Be on Ga's site in ZnInGaO4 (R3m) was studied in HSE06 (remark: the host's gap may be too narrow; not checked against measurements), where its transition level ε(0/-) measured from the VBM equals 1.30 eV and its transition level ε(0/-) measured down from the CBM equals 1.74 eV.
Within r²SCAN, Fe in an interstitial position (Fe<sub>i</sub>) in 4H-SiC (spin-polarized, total moment 3 μB at charge state +1 and 2 μB at charge state 0, not the lowest-energy structure but a metastable one at charge state +1) (remark: this method missed its lab check) is found to have a transition level ε(+/0) measured from the VBM of 1.05 eV and a transition level ε(+/0) measured down from the CBM of 1.55 eV.
Within r2SCAN with HSE06 band edges, Mo on Al's site in YAG (Y3Al5O12) (Ia-3d) (on the 16a site with 6 O neighbours at a mean 1.92 Å) (remark: less sure for a partly filled d or f shell; the host's gap may be too narrow) is found to have a transition level ε(2+/+) measured from the VBM of 2.68 eV, a transition level ε(2+/+) measured down from the CBM of 3.57 eV, a transition level ε(+/0) measured from the VBM of 3.63 eV and a transition level ε(+/0) measured down from the CBM of 2.62 eV.
Within rev-vdW-DF2, interstitial Mo inside the layer of free-standing Janus 2H-MoSSe monolayer (remark: the same atoms are lower as another defect; such values missed their lab check) is found to have a transition level ε(2+/+) measured from the VBM of -0.74 eV, a transition level ε(2+/+) measured down from the CBM of 2.35 eV, an ε(+2/+1) − E<sub>vac</sub> of -6.60 eV, a transition level ε(+/0) measured from the VBM of 0.10 eV, a transition level ε(+/0) measured down from the CBM of 1.51 eV and an ε(+1/0) − E<sub>vac</sub> of -5.76 eV.
Substitutional F (F<sub>C</sub>) in cubic C (Fd-3m, no. 227) (lowest-energy configuration for each charge state) was studied in r²SCAN, where its transition level ε(+/0) measured from the VBM equals 0.83 eV, its pressure coefficient of the (+1/0) charge transition level with respect to the valence band edge equals 4 meV/GPa and its pressure coefficient of the depth of the (+1/0) charge transition level below the conduction band edge equals 1 meV/GPa.
In the lab, Ge (Fd-3m) shows a defect level above the valence band of 0.2 eV (for Pt, acceptor, second of three levels) and a defect level below the conduction band of 0.2 eV (for Pt, second acceptor level). Within HSE06, substitutional Pt (Pt<sub>Ge</sub>) in Ge (remark: an unsure finite-size correction; spin-orbit coupling matters here, and is left out; less sure for a partly filled d or f shell; a charge may not be stable; this method missed its lab check) is found to have a transition level ε(-/2-) measured from the VBM of 0.76 eV and a transition level ε(-/2-) measured down from the CBM of 0.00 eV.
Within DD-RSH-CAM, Bi on Ga's site in alpha-Ga2O3 (R-3c) (remark: spin-orbit coupling matters here, and is left out; the host's gap may be too wide) is found to have a transition level ε(2+/0) measured from the VBM of 3.33 eV and a transition level ε(2+/0) measured down from the CBM of 2.57 eV.
Interstitial Fe in HfO2 (P42/nmc) was studied in r2SCAN with HSE06 band edges (remark: a lower state may be missing; less sure for a partly filled d or f shell; an unsure finite-size correction; the host's gap may be too narrow), where its transition level ε(6+/4+) measured from the VBM equals 1.73 eV and its transition level ε(6+/4+) measured down from the CBM equals 4.64 eV.
Within rev-vdW-DF2, an Si atom at an interstitial site inside a suspended 2H-MoS<sub>2</sub> monolayer (remark: the same atoms are lower as another defect; such values missed their lab check) is found to have a transition level ε(+/0) measured from the VBM of 0.09 eV, a transition level ε(+/0) measured down from the CBM of 1.64 eV, an ε(+1/0) − E<sub>vac</sub> of -6.07 eV, a transition level ε(0/-) measured from the VBM of 1.70 eV, a transition level ε(0/-) measured down from the CBM of 0.03 eV and an ε(0/-1) − E<sub>vac</sub> of -4.46 eV.
Within HSE06, boron atom replacing tin in a free-standing 1T-SnS<sub>2</sub> monolayer (remark: such values missed their lab check) is found to have a transition level ε(+/-) measured from the VBM of 1.74 eV, a transition level ε(+/-) measured down from the CBM of 0.79 eV and an ε(+1/-1) − E<sub>vac</sub> of -5.70 eV.
A Co-on-Si substitution (Co<sub>Si</sub>) in tetragonal ordered Ge<sub>0.25</sub>Si<sub>0.75</sub> (P-4m2, no. 115) (ordered alloy, 4-fold Si-coordinated 1c site, mean host bond length 2.36 Å) was studied in G0W0 from r2SCAN + r2SCAN relaxation energies (remark: less sure for a partly filled d or f shell; not converged with the cell's size; not checked against measurements), where its transition level ε(+/0) measured from the VBM equals 0.40 eV and its transition level ε(0/-) measured from the VBM equals 0.73 eV.
Within HISS, an Os-on-Si substitution (Os<sub>Si</sub>) in alpha-quartz SiO<sub>2</sub> (total magnetic moment 2 μB for q = -2 and 3 μB for q = -3) (remark: an unsure charge correction; this method missed its lab check) is found to have a transition level ε(2-/3-) measured from the VBM of 7.91 eV and a transition level ε(2-/3-) measured down from the CBM of 1.06 eV.
C on Zr's site in monoclinic ZrO2 (P21/c) was studied in HSE06 (remark: the host's gap may be too narrow), where its transition level ε(0/2-) measured from the VBM equals 4.74 eV and its transition level ε(0/2-) measured down from the CBM equals 0.53 eV.
Within HSE06, the vacancy-Si pair (V<sub>N</sub>–Si<sub>Al</sub>) in AlN (lowest-energy configuration for each charge state) (remark: its two charges lie on unlike sites or axes; not checked against measurements) is found to have a transition level ε(+/0) measured from the VBM of 3.74 eV, a pressure coefficient of the (+1/0) charge transition level with respect to the valence band edge of 2 meV/GPa and a pressure coefficient of the depth of the (+1/0) charge transition level below the conduction band edge of 42 meV/GPa.
a free-standing 2H-WSe<sub>2</sub> monolayer containing P_Se next to V_Se in the opposite Se sublayer was studied in rev-vdW-DF2 (remark: such values missed their lab check), where its transition level ε(+/0) measured from the VBM equals -0.05 eV, its transition level ε(+/0) measured down from the CBM equals 1.65 eV, its ε(+1/0) − E<sub>vac</sub> equals -5.37 eV, its transition level ε(0/-) measured from the VBM equals 0.56 eV, its transition level ε(0/-) measured down from the CBM equals 1.04 eV and its ε(0/-1) − E<sub>vac</sub> equals -4.75 eV.
A Si-on-O substitution (Si<sub>O</sub>) in orthorhombic ordered Hf<sub>0.5</sub>Zr<sub>0.5</sub>O<sub>2</sub> (Cmmm, no. 65) (4g site, 1 × Hf + 2 × Zr at avg. 2.10 Å) was studied in DD-RSH-CAM, where its transition level ε(4+/0) measured from the VBM equals 5.04 eV, its transition level ε(4+/0) measured down from the CBM equals 1.41 eV, its transition level ε(0/2-) measured from the VBM equals 5.15 eV and its transition level ε(0/2-) measured down from the CBM equals 1.30 eV.